Computed values

crystal & symmetry & functional & remark & net magnetic moment μ [μB per atom] \\
\hline
LiSbS$_{2}$ & #9 & r2SCAN+rVV10 & - & 0.00 \\
Ba2CoAsO6 & R-3m & r2SCAN & the magnetic order is undecided & 0.04 \\
Al$_{3}$O$_{3}$N & #44 & r2SCAN+D4 & - & 0.00 \\
Hf$_{4}$N$_{3}$ & #166 & r2SCAN & - & 0.00 \\